Crystal  Symmetry  Theory  Formation enthalpy [eV per atom]
Ta$_{2}$TiIr  Fm$\bar{3}$m  rVV10  -0.34
TiRh$_{2}$Li  P4/mmm  HSE06  -0.80
NiCu$_{3}$Ag  Cm  RPA@r2SCAN  0.09
V$_{5}$RuGa$_{2}$  P$\bar{4}$m2  PBEsol  -0.34